Computed values

Compound, Space group, Case, Method, Remark, Result
tungsten carbide (WC), P-6m2, "V_W–He complex, He neighbors: 6 C + 8 W, incl. vacancy formation energy, μ(He) from He(g), μ(W) from elemental W", PBEsol on rescaled r2SCAN geometries, not checked against measurements, dissolution energy neglecting zero-point vibrations 8.07 eV; energy of dissolution (r2SCAN ZPVE included) 8.18 eV
tantalum carbide (TaC), Fm-3m, point defect Rh_Ta, r²SCAN, not checked against measurements, "defect formation energy of dissolved Rh, chemical potentials fixed by bulk Rh and bulk Ta 3.69 eV"
titanium disilicide (TiSi2), Cmcm, "point defect K_Si, energetically preferred site among the inequivalent ones", RPBE on r2SCAN geometries, not checked against measurements, "defect formation energy of dissolved K, chemical potentials fixed by bulk K and bulk Si 5.46 eV"
an extra Fe atom in amorphous Al2O3, -, "charge -1, Fermi level at mid-gap, mean over cells' lowest sites", r²SCAN, not checked against measurements; a learned potential made the glass, E_sol vs. bulk Fe 4.88 eV; solution energy with a gas-phase Fe atom as reference 0.25 eV
platinum dialuminide (PtAl2), Fm-3m, point defect Li_Al, RPBE on r2SCAN geometries, not checked against measurements, "defect formation energy of dissolved Li, chemical potentials fixed by bulk Li and bulk Al 0.72 eV"
an extra Ni atom in amorphous ZrSiO4, -, "charge +2, Fermi level at mid-gap, mean over cells' lowest sites", PBEsol on r2SCAN geometries, not checked against measurements; a learned potential made the glass, E_sol vs. bulk Ni 1.33 eV; solution energy with a gas-phase Ni atom as reference -4.13 eV
"hydrogenated amorphous silicon, with 10% H (modelled as H12Si108)", -, "one Kr atom, at one cell's lowest site, centred 2.83 Å from the nearest atom of the undisturbed glass, closest contact Kr to Si 3.01 Å", r2SCAN on r2SCAN+rVV10 geometries, not checked against measurements; a learned potential made the glass, "gas insertion energy E_ins (w.r.t. the free gas, negative for binding) 1.19 eV"
Nb4N3 (niobium nitride), I4/mmm, "point defect Ta_Nb, lowest of the nonequivalent sites, elemental-reference or zero-vacancy-energy bounds for the rich limits, equilibrium with other compounds disregarded", r²SCAN, not checked against measurements, dissolution energy of Ta from bulk Ta (Nb-rich) -0.03 eV; dissolution energy of Ta from bulk Ta (N-rich) -1.66 eV
"excess Mn atom dissolved in methylated organosilicate (SiCOH), one –CH3 per Si", -, "charge 0 e, most stable site in each amorphous cell, cell-averaged", PBEsol on r2SCAN geometries, not checked against measurements; the glass is a bond-switching model, E_sol vs. bulk Mn 3.34 eV; solution energy with a gas-phase Mn atom as reference -1.21 eV
ruthenium monosilicide (RuSi), Pm-3m, point defect Re_Si, PBEsol on r2SCAN geometries, not checked against measurements; may not be converged with the cell's size, "defect formation energy of dissolved Re, chemical potentials fixed by bulk Re and bulk Si 3.83 eV"
purple plague (AuAl2), Fm-3m, "V_Au–P complex, P neighboring 8 Al, incl. Au vacancy formation, μ_P from PH3 with H2 as product, μ_Au from pure Au", r2SCAN+rVV10 on rescaled r2SCAN geometries, not checked against measurements, dissolution energy neglecting zero-point vibrations 0.73 eV; energy of dissolution (r2SCAN ZPVE included) 0.52 eV
pentatitanium trisilicide (Ti5Si3), P63/mcm, point defect Ir_Si, PBEsol on r2SCAN geometries, not checked against measurements, "defect formation energy of dissolved Ir, chemical potentials fixed by bulk Ir and bulk Si 1.02 eV"
glassy ZrSiO4, -, "one H2O molecule, most stable location in one simulation box, center-to-nearest-atom distance in undisturbed glass: 2.28 Å, shortest contact: H···O 1.59 Å", PBE0-D3(BJ) on r2SCAN+rVV10 geometries, "not checked against measurements; a learned potential made the glass; bonds of the glass change; for the intact gas, which may also react with the glass", "gas insertion energy E_ins (w.r.t. the free gas, negative for binding) -1.12 eV"
trimolybdenum silicide (Mo3Si), Pm-3n, "point defect S_i, lowest-energy site, S referenced to H2S with H2 as by-product", RPBE on rescaled r2SCAN geometries, not checked against measurements, dissolution energy neglecting zero-point vibrations 5.71 eV; energy of dissolution (r2SCAN ZPVE included) 5.66 eV
titanium diboride (TiB2), P6/mmm, "point defect Mg_Ti, chemical potentials bounded by the elemental phases or spontaneous vacancy formation, competing compounds not considered", RPBE on r2SCAN geometries, not checked against measurements; may not be converged with the cell's size, dissolution energy of Mg from bulk Mg (Ti-rich) 3.08 eV; dissolution energy of Mg from bulk Mg (B-rich) -0.03 eV
nickel monosilicide (NiSi), Pnma, "V_Ni–I complex, I coordinated by 5 Ni and 4 Si, one Si displaced from its site onto the Ni sublattice, vacancy formation energy included, I referenced to I2 gas and removed Ni to elemental Ni", r2SCAN+rVV10 on rescaled r2SCAN geometries, not checked against measurements, dissolution energy neglecting zero-point vibrations 6.56 eV; energy of dissolution (r2SCAN ZPVE included) 6.59 eV